cebaite Ba₃Ce₂(CO₃)₅F₂
functional: r²SCAN+U
5p orbital population per Ba atom (occupied states): 6.0
Ba 5p-band center vs. VBM (occupied states): -12.53 eV
5d orbital population per Ce atom (occupied states): 1.1
Ce 5d-band center vs. VBM (occupied states): -5.67 eV
4f orbital population per Ce atom (occupied states): 1.2
Ce 4f-band center vs. VBM (occupied states): -0.20 eV

Cu₂TaF₈ (P3̄m1)
functional: r2SCAN meta-GGA
volume per atom: 13.1 Å^3/atom

Mo(SO₄)₂ (P1̄)
functional: r²SCAN+U+rVV10
magnitude of the S quadrupole coupling constant: 9.32 MHz
highest NQR transition frequency for S: 4.75 MHz

SrAcON (P4/mmm)
functional: r2SCAN meta-GGA
principal component of the electric field gradient at the strontium site: -8.81 ×10²¹ V/m²
ηQ(Sr): 0.00
magnitude of the Sr quadrupole coupling constant: 65.0 MHz
highest NQR transition frequency for Sr: 10.8 MHz
principal component of the electric field gradient at the actinium site: 23.6 ×10²¹ V/m²
ηQ(Ac): 0.00